DFT results

a-SiO2 (4.1 OH/nm²), reaction O-H* + SiH2I2 → O-SiH2I* + HI, lateral cell area 1.45 nm², under 10 Pa of gas; transition-state theory on r²SCAN+rVV10 (remark: this method missed its lab check on sticking probabilities; one patch of a glass that a learned potential made; the slab has a lower form); log10 of the net rate per site in s⁻¹ at 150 °C, ignoring competing reactions -3.7; log10 of the net rate per site in s⁻¹ at 250 °C, ignoring competing reactions -3.3; log10 of the net rate per site in s⁻¹ at 350 °C, ignoring competing reactions -2.9; log10 of the net rate per site in s⁻¹ at 450 °C, ignoring competing reactions -2.6
amorphous Si3N4 with 4.3×10¹⁴ cm⁻² NH2 and 4.3×10¹⁴ cm⁻² NH, reaction NH2* + CF3COOH → O2CCF3* + NH3, lateral cell area 1.16 nm², under 10 Pa of gas; transition-state theory on HSE06-D3(BJ)//r²SCAN+rVV10 (remark: r2SCAN+rVV10 missed its lab check on sticking probabilities; its edge-sharing tetrahedra may be unusually reactive; one patch of a glass that a learned potential made; the slab has a lower form); log10 of the net rate per site in s⁻¹ at 150 °C, ignoring competing reactions 1.5; log10 of the net rate per site in s⁻¹ at 250 °C, ignoring competing reactions 1.1; log10 of the net rate per site in s⁻¹ at 350 °C, ignoring competing reactions 0.8; log10 of the net rate per site in s⁻¹ at 450 °C, ignoring competing reactions 0.6
clean (110) surface of tungsten, reaction Hf(NMe2)4 → C8H23HfN4* + H* (by C-H scission; Hf(NMe2)4 = tetrakis(dimethylamido)hafnium) at a full inhibitor layer of C6H6 (bound by C6H6 → C6H5* + ½ H2; 2.7 per nm²), lateral cell area 1.48 nm², under 10 Pa of gas; transition-state theory on r²SCAN+rVV10 (remark: not checked against measurements; a product has no bond to the surface, and might desorb; assumes that the H is carried off; with estimated vibrations); log10 of the net rate per site in s⁻¹ at 150 °C, ignoring competing reactions -13.5; log10 of the net rate per site in s⁻¹ at 250 °C, ignoring competing reactions -12.2; log10 of the net rate per site in s⁻¹ at 350 °C, ignoring competing reactions -11.3
a-Al2O3 (7.2 OH/nm²), reaction O-H* + MoO2Cl2 → O-MoO2Cl* + HCl at a full inhibitor layer of hexamethyldisilazane (bound by SiMe3(NHSiMe3) + H* → SiC3H9* + SiC3H11N; 2.7 per nm²), lateral cell area 1.11 nm², under 10 Pa of gas; transition-state theory on r²SCAN+rVV10 (remark: not checked against measurements; from a constrained structure, not a true saddle; one patch of a glass that a learned potential made; the products lie above the transition state; the slab has a lower form; with estimated vibrations); log10 of the net rate per site in s⁻¹ at 250 °C, ignoring competing reactions -0.4; log10 of the net rate per site in s⁻¹ at 400 °C, ignoring competing reactions -0.3; log10 of the net rate per site in s⁻¹ at 550 °C, ignoring competing reactions -0.2